Simulation summary

formula  system  functional  remark  result
SiO2 on Si(001) under 1.5% biaxial tension  Si atom (bonded to 3 O at 1.62 to 1.64 Å and 1 Si at 2.42 Å; 1.2 Å from the defect's centre; 3.2 Å into the amorphous SiO2 from the interface) at an O vacancy (charge 0; 2.6 Å into the amorphous SiO2 from the interface) in a stack  HSE06 ΔSCF  atoms' shifts narrowly missed their lab check; one small model of the interface; the frozen core made Si's shifts 12% too large in test molecules  core-level Si 2p binding-energy shift (relative to the same atom without the defect) -0.74 eV
Si  Ge_Si-Sb_Si, charge +1, atom: Si with 3 Si at 2.34 to 2.35 Å and 1 Sb at 2.55 Å, 2.6 Å from the defect  HSE06 ΔSCF on r²SCAN geometries  such values missed their lab check; one k-point can split like atoms by about 0.3 eV; the frozen core may make Si's shifts 10 to 20% too large  core-level Si 2p binding-energy shift (relative to the perfect crystal) 0.60 eV
HfO2-on-SiO2 dielectric stack on the (001) surface of silicon  Si atom (bonded to 3 O at 1.63 to 1.66 Å and 1 Si at 2.39 Å; 1.3 Å from the defect's centre; 2.5 Å into the amorphous SiO2 from the Si/SiO2 interface at the channel's lower face) at an O vacancy (charge 0; 2.2 Å into the amorphous SiO2 from the Si/SiO2 interface at the channel's lower face) in a stack  r²SCAN ΔSCF on HSE06 geometries  atoms' shifts narrowly missed their lab check; one small model of the interface; the frozen core made Si's shifts 12% too large in test molecules; includes this model's interface dipole  core-level Si 2p binding-energy shift (relative to the mean line inside the Si without the defect) 2.19 eV
SiO2/4H-SiC(11-20) interface  Si atom (bonded to 4 C at 1.78 to 1.90 Å; bonded to the added C; 5.1 Å into the 4H-SiC from the interface) at interstitial C (charge 0; spin moment 2 μB; 6.4 Å into the 4H-SiC from the interface) in a stack  PBEsol ΔSCF on HSE06 geometries  atoms' shifts narrowly missed their lab check; one small model of the interface; the mean of any spin-split line; the frozen core made Si's shifts 12% too large in test molecules  core-level Si 2p binding-energy shift (relative to the mean line inside the 4H-SiC without the defect) -0.33 eV